crystal & space group & system & functional & result \\
\hline
PdSnF6 & P-31c & 119Sn Mössbauer spectrum & r²SCAN & Sn isomer shift relative to CaSnO$_3$ or SnO$_2$ -0.27 mm/s; ΔE$_Q$(Sn) 0.12 mm/s; EFG tensor eigenvalue V$_{zz}$ for Sn -1.44 ×10²¹ V/m²; asymmetry parameter η of the Sn EFG tensor 0.00 \\
monoclinic Mo$_2$Pd$_8$Cu & C2/m & - & r²SCAN & C46 -2.1 GPa \\
Ag3CuF6 & P21/c & - & r2SCAN+U & mean Bader charge on silver atoms 0.95 e; mean Bader charge on copper atoms 1.44 e; mean Bader charge on fluorine atoms -0.72 e \\
Ca3Se2S & P-3m1 & - & r2SCAN+rVV10 & shortest Ca–S bond length 2.87 Å; shortest Ca–Se bond length 2.94 Å \\